Simulation summary

## AlB2-type MnB<sub>2</sub>, (10-11) surface
RPBE results
H adsorption energy (RPBE): -0.27 eV

## V6CN2 (P-31m), (11-21) surface
RPBE results
H adsorption energy (RPBE): -1.08 eV

## AlPd<sub>8</sub> (I4/mmm, No. 139), (301) surface
RPBE results
H adsorption energy (RPBE): -0.45 eV
S adsorption energy (RPBE): -1.172 eV
RPBE adsorption energy difference E<sub>ads</sub>(H) − E<sub>ads</sub>(S): 0.73 eV

## Pd4CuGaP (P4/mmm), (001) surface
RPBE results
H adsorption energy (RPBE): -0.27 eV

## BiMg<sub>2</sub>N (P6<sub>3</sub>/mmc, No. 194), (0001) surface
RPBE results
H adsorption energy (RPBE): -0.26 eV

## vysotskite (PdS) (P42/m), (121) surface
RPBE results
H adsorption energy (RPBE): -0.34 eV
RPBE adsorption energy of OH: 0.81 eV
energy of adsorption of H minus that of OH using the Hammer–Hansen–Nørskov revised PBE (RPBE) functional: -1.15 eV

## Ga<sub>2</sub>Pd<sub>8</sub>Te (C2/m, No. 12), (20-1) surface
RPBE results
H adsorption energy (RPBE): -0.32 eV
S adsorption energy (RPBE): -1.089 eV
RPBE adsorption energy difference E<sub>ads</sub>(H) − E<sub>ads</sub>(S): 0.77 eV

## Cu2MgSiTe3Se (Cm), (010) surface
RPBE results
H adsorption energy (RPBE): 0.46 eV

## MoB<sub>3</sub> (R-3m, No. 166)
RPBE results
H adsorption energy (RPBE): -1.02 eV
RPBE adsorption energy of OH: -1.44 eV
energy of adsorption of H minus that of OH using the Hammer–Hansen–Nørskov revised PBE (RPBE) functional: 0.42 eV

## Bi3SbSe6 (R-3m), (0001) surface
RPBE results
H adsorption energy (RPBE): 1.17 eV

## LaAu11Zn (C2/m), (010) surface
RPBE results
H adsorption energy (RPBE): 0.16 eV
Cl adsorption energy (RPBE): -0.33 eV
RPBE adsorption energy difference E<sub>ads</sub>(H) − E<sub>ads</sub>(Cl): 0.49 eV

## La<sub>2</sub>CaSb<sub>2</sub> (I4/mmm, No. 139), (110) surface
RPBE results
H adsorption energy (RPBE): -0.54 eV
RPBE adsorption energy of OH: -2.05 eV
energy of adsorption of H minus that of OH using the Hammer–Hansen–Nørskov revised PBE (RPBE) functional: 1.51 eV

## Al<sub>8</sub>V (I4/mmm, No. 139), (301) surface, slab: large
RPBE results
remark: relaxed again into space group Immm
H adsorption energy (RPBE): -0.21 eV
Cl adsorption energy (RPBE): -1.13 eV
RPBE adsorption energy difference E<sub>ads</sub>(H) − E<sub>ads</sub>(Cl): 0.92 eV

## TaTi<sub>3</sub>C<sub>2</sub> (R-3m, No. 166), (0001) surface
RPBE results
H adsorption energy (RPBE): -1.23 eV

## CuPd<sub>5</sub>Mg<sub>2</sub> (Pbam, No. 55)
RPBE results
H adsorption energy (RPBE): -0.48 eV

## SnCaSe<sub>2</sub> (R-3m, No. 166), (0001) surface
RPBE results
H adsorption energy (RPBE): 1.35 eV

## Rh<sub>5</sub>V<sub>2</sub>Ge (Cmmm, No. 65), (221) surface, slab: large
RPBE results
H adsorption energy (RPBE): -0.57 eV
N adsorption energy (RPBE): -0.58 eV
RPBE adsorption energy difference E<sub>ads</sub>(H) − E<sub>ads</sub>(N): 0.015 eV

## PrNiB4 (I4/mmm), (111) surface
RPBE results
H adsorption energy (RPBE): -0.66 eV

## ZrTlTe<sub>2</sub> (P-3m1, No. 164), (0001) surface
RPBE results
H adsorption energy (RPBE): 0.61 eV
RPBE adsorption energy of OH: -0.04 eV
energy of adsorption of H minus that of OH using the Hammer–Hansen–Nørskov revised PBE (RPBE) functional: 0.64 eV

## Mn<sub>23</sub>B<sub>6</sub> (Fm-3m, No. 225), (111) surface
RPBE results
H adsorption energy (RPBE): -0.58 eV
Cl adsorption energy (RPBE): -1.60 eV
RPBE adsorption energy difference E<sub>ads</sub>(H) − E<sub>ads</sub>(Cl): 1.02 eV

## Pt<sub>6</sub>MnW (P4/mmm, No. 123), (112) surface
RPBE results
H adsorption energy (RPBE): -0.45 eV
S adsorption energy (RPBE): -2.07 eV
RPBE adsorption energy difference E<sub>ads</sub>(H) − E<sub>ads</sub>(S): 1.62 eV

## Fe<sub>6</sub>Ge<sub>5</sub> (C2/m, No. 12), (021) surface
RPBE results
H adsorption energy (RPBE): -0.40 eV
RPBE adsorption energy of OH: -0.09 eV
energy of adsorption of H minus that of OH using the Hammer–Hansen–Nørskov revised PBE (RPBE) functional: -0.31 eV

## AlCo<sub>2</sub>Fe<sub>2</sub> (R-3m, No. 166), (10-110) surface, slab: large
RPBE results
H adsorption energy (RPBE): -0.65 eV
RPBE adsorption energy of CH<sub>3</sub>: 0.47 eV
energy of adsorption of H minus that of CH<sub>3</sub> using the Hammer–Hansen–Nørskov revised PBE (RPBE) functional: -1.12 eV

## Ti<sub>3</sub>Si<sub>2</sub> (P4/mbm, No. 127), (201) surface, slab: large
RPBE results
H adsorption energy (RPBE): -1.03 eV

## Sc2Ta2C3 (R-3m), (0001) surface, slab: large
RPBE results
H adsorption energy (RPBE): -1.08 eV
N adsorption energy (RPBE): -1.55 eV
RPBE adsorption energy difference E<sub>ads</sub>(H) − E<sub>ads</sub>(N): 0.468 eV

## β-PrZnPO (R-3m), (0001) surface
RPBE results
H adsorption energy (RPBE): 1.43 eV

## Pd<sub>13</sub>B<sub>2</sub> (P-1, No. 2)
RPBE results
H adsorption energy (RPBE): -0.36 eV

## ZrSc<sub>2</sub> (C2/m, No. 12), (100) surface
RPBE results
H adsorption energy (RPBE): -0.742 eV

## D022-Ga<sub>3</sub>Ti, (112) surface, slab: large
RPBE results
H adsorption energy (RPBE): -0.04 eV
S adsorption energy (RPBE): -1.48 eV
RPBE adsorption energy difference E<sub>ads</sub>(H) − E<sub>ads</sub>(S): 1.44 eV

## ordered AcHg<sub>0.5</sub>Cd<sub>0.5</sub> (Fm-3m, No. 225), (110) surface
RPBE results
H adsorption energy (RPBE): -0.329 eV
RPBE adsorption energy of CO: -0.77 eV
energy of adsorption of H minus that of CO using the Hammer–Hansen–Nørskov revised PBE (RPBE) functional: 0.44 eV

## Ti2SiAsTe2 (P-4m2), (001) surface
RPBE results
H adsorption energy (RPBE): 0.689 eV
RPBE adsorption energy of CO: -0.01 eV
energy of adsorption of H minus that of CO using the Hammer–Hansen–Nørskov revised PBE (RPBE) functional: 0.70 eV

## BaIn6Sn (P4/mmm), (100) surface
RPBE results
remark: relaxed again to a volume 9% larger than its try's
H adsorption energy (RPBE): 0.31 eV